Computed values

When Er5Pd2In4 (space group Pbam) is calculated with DFT-r2SCAN, the formation energy from the elements is -0.81 eV/atom.
When C8H10O4 (space group P2_1/c, No. 14) is calculated with r2SCAN+rVV10, the formation energy from the elements is -0.44 eV/atom.
We ran DFT-r2SCAN on Pd3Pt2Au2 (space group P-1, No. 2) and found that its formation energy from the elements is -0.01 eV/atom.
We ran r2SCAN+U on Sr4CrTa3O12 (space group Im-3m, No. 229) and found that its formation energy from the elements is -3.19 eV/atom.